DFT results

HSE06 hybrid DFT run on Si6CSn4Ge (P1) finished: volume = 22 A^3/atom